{"compound": "amorphous In-Zn-O with In:Zn = 1:2", "system": "In atom (bonded to 5 O; 3.52 Å from the defect) at interstitial H (charge -1; as a hydroxyl; nearest metals Zn at 2.5 Å, Zn at 2.6 Å, Zn at 2.7 Å, Zn at 2.8 Å and Zn at 2.9 Å)", "method": "r2SCAN", "remark": "such values missed their lab check, which had only other elements; a learned potential made the glass; it may ionize in a larger cell; metals trap two of the electrons, and in HSE06 such forms are almost never as stable as charge +1; includes a lasting rearrangement of the glass", "¹¹⁵In nuclear quadrupole coupling constant (C_Q) [MHz]": 170, "EFG asymmetry parameter η": 0.66}
{"compound": "amorphous In-Ga-Zn-O (In:Ga:Zn = 2:1:3)", "system": "In atom (bonded to 6 O; 2.79 Å from the defect) at two interstitial H from a split H2 (charge 0; as one H on metal and a hydroxyl; the metals nearest to either H are Zn at 1.7 Å, Zn at 1.8 Å, Zn at 2.2 Å, In at 2.6 Å and In at 2.8 Å)", "method": "HSE06 on r2SCAN geometries", "remark": "such values missed their lab check, which had only other elements; a learned potential made the glass", "¹¹⁵In nuclear quadrupole coupling constant (C_Q) [MHz]": -382}
{"compound": "amorphous In-Zn oxide (In:Zn = 5:1)", "system": "In atom (bonded to 5 O; 3.79 Å from the defect) at an O vacancy (charge 0; the missing O was bonded to 3 In; nearest metals In at 1.7 Å, In at 1.8 Å, In at 2.1 Å, In at 3.5 Å and In at 3.8 Å)", "method": "LAK on r2SCAN geometries", "remark": "such values missed their lab check, which had only other elements; a learned potential made the glass; it may ionize in a larger cell", "¹¹⁵In nuclear quadrupole coupling constant (C_Q) [MHz]": 233}
{"compound": "amorphous In-Ga-Zn-O (In:Ga:Zn = 3:2:1)", "system": "In atom (bonded to 6 O; 3.62 Å from the defect) (the lower in coupling of 2 such) at an O vacancy (charge 0; the missing O was bonded to 2 In and 1 Ga; nearest metals In at 1.7 Å, In at 1.9 Å, Ga at 2.6 Å, Ga at 3.1 Å and Ga at 3.4 Å)", "method": "HSE06 on r2SCAN geometries", "remark": "such values missed their lab check, which had only other elements; a learned potential made the glass", "¹¹⁵In nuclear quadrupole coupling constant (C_Q) [MHz]": -341}
{"compound": "amorphous In-Ga-Zn-O (In:Ga:Zn = 3:1:1)", "system": "In atom (bonded to 5 O; 2.91 Å from the defect) at interstitial H (charge -1; as a hydroxyl; nearest metals Zn at 2.4 Å, In at 2.6 Å, Ga at 2.6 Å, In at 2.7 Å and In at 2.9 Å)", "method": "r2SCAN", "remark": "such values missed their lab check, which had only other elements; a learned potential made the glass; metals trap two of the electrons, and in HSE06 such forms are almost never as stable as charge +1; includes a lasting rearrangement of the glass", "¹¹⁵In nuclear quadrupole coupling constant (C_Q) [MHz]": 349, "EFG asymmetry parameter η": 0.17}
{"compound": "amorphous In-Ga-O with In:Ga = 1:1", "system": "In atom (bonded to 6 O; 2.99 Å from the defect) at interstitial H (charge -1; as H on metal; nearest metals Ga at 1.5 Å, Ga at 1.7 Å, Ga at 2.9 Å, In at 3.0 Å and In at 3.3 Å)", "method": "r2SCAN", "remark": "such values missed their lab check, which had only other elements; a learned potential made the glass; usually not the lowest form at this charge", "¹¹⁵In nuclear quadrupole coupling constant (C_Q) [MHz]": -228, "EFG asymmetry parameter η": 0.50}
{"compound": "amorphous In-Ga-Zn-O (In:Ga:Zn = 2:3:1)", "system": "In atom (bonded to 6 O; 2.80 Å from the defect) at interstitial H (charge +1; as a hydroxyl; nearest metals Ga at 2.5 Å, Ga at 2.6 Å, Ga at 2.6 Å, Zn at 2.7 Å and In at 2.8 Å)", "method": "HSE06 on r2SCAN geometries", "remark": "such values missed their lab check, which had only other elements; a learned potential made the glass", "¹¹⁵In nuclear quadrupole coupling constant (C_Q) [MHz]": 262}
{"compound": "amorphous In-Zn-O with In:Zn = 1:1", "system": "In atom (bonded to 6 O at 2.12 to 2.42 Å), defect-free, melt-quenched sample 5", "method": "r2SCAN", "remark": "such values missed their lab check, which had only other elements; a learned potential made the glass", "¹¹⁵In nuclear quadrupole coupling constant (C_Q) [MHz]": -59, "EFG asymmetry parameter η": 0.86}
{"compound": "amorphous In-Zn-O with In:Zn = 2:1", "system": "In atom (bonded to 4 O at 2.03 to 2.09 Å), defect-free, melt-quenched sample 8", "method": "r2SCAN", "remark": "such values missed their lab check, which had only other elements; a learned potential made the glass", "¹¹⁵In nuclear quadrupole coupling constant (C_Q) [MHz]": 241, "EFG asymmetry parameter η": 0.82}
{"compound": "amorphous In-Ga-Zn-O (In:Ga:Zn = 1:2:1)", "system": "In atom (with a share of the trapped electrons; neighbours O at 2.14, 2.20, 2.25, 2.26 and 2.27 Å; nearest metal Ga at 2.81 Å; 2.0 Å from the defect) at an O vacancy with one H 3.9 Å away (charge -1; as H on metal; the missing O was bonded to 1 In, 2 Ga and 1 Zn; the metals nearest to the vacant site are Ga at 1.8 Å, In at 2.0 Å, In at 2.2 Å, Zn at 2.5 Å and In at 3.2 Å)", "method": "LAK on r2SCAN geometries", "remark": "such values missed their lab check, which had only other elements; a learned potential made the glass; the structure isn't a minimum in HSE06; metals trap two of the electrons, and in HSE06 such forms are almost never as stable as charge +1; the sign means little, as η is near 1", "¹¹⁵In nuclear quadrupole coupling constant (C_Q) [MHz]": 105, "EFG asymmetry parameter η": 0.90}
{"compound": "amorphous In-Ga-Zn-O (In:Ga:Zn = 10:1:1)", "system": "In atom (bonded to 5 O; 3.65 Å from the defect) at interstitial H (charge +1; as a hydroxyl; nearest metals In at 2.8 Å, Zn at 2.8 Å, In at 2.9 Å, Ga at 3.4 Å and In at 3.7 Å)", "method": "LAK on r2SCAN geometries", "remark": "such values missed their lab check, which had only other elements; a learned potential made the glass; includes a lasting rearrangement of the glass", "¹¹⁵In nuclear quadrupole coupling constant (C_Q) [MHz]": -151}
{"compound": "amorphous In-Ga oxide (In:Ga = 1:5)", "system": "In atom (bonded to 5 O; 3.95 Å from the defect) at interstitial H (charge +1; as a hydroxyl; nearest metals Ga at 2.3 Å, Ga at 2.5 Å, In at 2.5 Å, Ga at 2.6 Å and Ga at 3.0 Å)", "method": "r2SCAN", "remark": "such values missed their lab check, which had only other elements; a learned potential made the glass", "¹¹⁵In nuclear quadrupole coupling constant (C_Q) [MHz]": 294, "EFG asymmetry parameter η": 0.23}
{"compound": "amorphous In-Ga-O with In:Ga = 1:2", "system": "In atom (bonded to 5 O; 3.48 Å from the defect) at interstitial H (charge -1; as H on metal; nearest metals Ga at 1.6 Å, Ga at 1.8 Å, Ga at 2.9 Å, Ga at 3.1 Å and In at 3.2 Å)", "method": "LAK on r2SCAN geometries", "remark": "such values missed their lab check, which had only other elements; a learned potential made the glass; usually not the lowest form at this charge; includes a lasting rearrangement of the glass", "¹¹⁵In nuclear quadrupole coupling constant (C_Q) [MHz]": 61}
{"compound": "amorphous In-Ga-Zn oxide (In:Ga:Zn = 5:1:6)", "system": "In atom (bonded to 5 O at 2.11 to 2.19 Å), defect-free, quenched sample 5", "method": "r2SCAN", "remark": "such values missed their lab check, which had only other elements; a learned potential made the glass", "¹¹⁵In nuclear quadrupole coupling constant (C_Q) [MHz]": 184, "EFG asymmetry parameter η": 0.34}
{"compound": "InGaZnO₄ quenched into the amorphous state at 3 K ps⁻¹", "system": "In atom (bonded to 5 O; 3.90 Å from the defect) at an O vacancy with one H 2.1 Å away (charge -1; as H on metal; the missing O was bonded to 2 In, 1 Ga and 1 Zn; the metals nearest to the vacant site are In at 1.3 Å, In at 2.1 Å, Ga at 2.3 Å, Zn at 2.7 Å and Ga at 3.4 Å)", "method": "r2SCAN", "remark": "such values missed their lab check, which had only other elements; a learned potential made the glass; metals trap two of the electrons, and in HSE06 such forms are almost never as stable as charge +1", "¹¹⁵In nuclear quadrupole coupling constant (C_Q) [MHz]": -241, "EFG asymmetry parameter η": 0.80}
{"compound": "amorphous In-Ga oxide (In:Ga = 3:1)", "system": "In atom (bonded to 5 O; 3.38 Å from the defect) at an O vacancy holding two H (charge 0; as two H on metals; the missing O was bonded to 4 In; nearest metals In at 2.2 Å, In at 2.2 Å, In at 2.2 Å, In at 2.4 Å and In at 3.7 Å)", "method": "LAK on r2SCAN geometries", "remark": "such values missed their lab check, which had only other elements; a learned potential made the glass", "¹¹⁵In nuclear quadrupole coupling constant (C_Q) [MHz]": 206}
{"compound": "a-In₂O₃", "system": "In atom (bonded to 4 O; 3.37 Å from the defect) at an O vacancy holding one H (charge +1; as H on metal; the missing O was bonded to 4 In; nearest metals In at 2.1 Å, In at 2.1 Å, In at 2.4 Å, In at 2.5 Å and In at 3.5 Å)", "method": "r2SCAN", "remark": "such values missed their lab check, which had only other elements; a learned potential made the glass", "¹¹⁵In nuclear quadrupole coupling constant (C_Q) [MHz]": 272, "EFG asymmetry parameter η": 0.82}
{"compound": "amorphous In-Ga-Zn-O (In:Ga:Zn = 1:3:2)", "system": "In atom (bonded to 6 O; 3.16 Å from the defect) at interstitial H (charge -1; as H on metal; nearest metals Ga at 1.6 Å, Zn at 1.8 Å, Ga at 3.1 Å, In at 3.2 Å and Ga at 3.3 Å)", "method": "HSE06 on r2SCAN geometries", "remark": "such values missed their lab check, which had only other elements; a learned potential made the glass; usually not the lowest form at this charge", "¹¹⁵In nuclear quadrupole coupling constant (C_Q) [MHz]": -372}
{"compound": "amorphous In-Ga-Zn oxide (In:Ga:Zn = 2:1:2)", "system": "In atom (bonded to 6 O at 2.12 to 2.35 Å), defect-free, quenched sample 6", "method": "r2SCAN", "remark": "such values missed their lab check, which had only other elements; a learned potential made the glass", "¹¹⁵In nuclear quadrupole coupling constant (C_Q) [MHz]": 93, "EFG asymmetry parameter η": 0.48}
{"compound": "amorphous In-Ga-O with In:Ga = 2:1", "system": "In atom (bonded to 5 O; 3.90 Å from the defect) at interstitial H (charge +1; as a hydroxyl; nearest metals Ga at 2.5 Å, In at 2.7 Å, In at 2.8 Å, Ga at 3.1 Å and In at 3.1 Å)", "method": "r2SCAN", "remark": "such values missed their lab check, which had only other elements; a learned potential made the glass; includes a lasting rearrangement of the glass", "¹¹⁵In nuclear quadrupole coupling constant (C_Q) [MHz]": 178, "EFG asymmetry parameter η": 0.62}
{"compound": "amorphous In-Zn-O with In:Zn = 1:3", "system": "In atom (bonded to 6 O; 2.88 Å from the defect) at interstitial H (charge +1; as a hydroxyl; nearest metals Zn at 2.3 Å, Zn at 2.4 Å, In at 2.6 Å, In at 2.8 Å and In at 2.9 Å)", "method": "r2SCAN", "remark": "such values missed their lab check, which had only other elements; a learned potential made the glass", "¹¹⁵In nuclear quadrupole coupling constant (C_Q) [MHz]": 247, "EFG asymmetry parameter η": 0.82}
{"compound": "amorphous In-Zn oxide (In:Zn = 1:5)", "system": "In atom (bonded to 5 O; 2.70 Å from the defect) at interstitial H (charge -1; as a hydroxyl; nearest metals Zn at 2.5 Å, Zn at 2.6 Å, Zn at 2.6 Å, Zn at 2.7 Å and In at 2.7 Å)", "method": "r2SCAN", "remark": "such values missed their lab check, which had only other elements; a learned potential made the glass; it may ionize in a larger cell; metals trap two of the electrons, and in HSE06 such forms are almost never as stable as charge +1; includes a lasting rearrangement of the glass; the sign means little, as η is near 1", "¹¹⁵In nuclear quadrupole coupling constant (C_Q) [MHz]": 307, "EFG asymmetry parameter η": 0.99}
{"compound": "amorphous In-Ga-Zn-O (In:Ga:Zn = 1:3:6)", "system": "In atom (bonded to 5 O; 2.87 Å from the defect) at an O vacancy holding two H (charge 0; as two H on metals; the missing O was bonded to 3 In and 1 Zn; nearest metals Zn at 2.3 Å, In at 2.3 Å, In at 2.4 Å, In at 2.5 Å and In at 3.0 Å)", "method": "r2SCAN", "remark": "such values missed their lab check, which had only other elements; a learned potential made the glass", "¹¹⁵In nuclear quadrupole coupling constant (C_Q) [MHz]": 143, "EFG asymmetry parameter η": 0.71}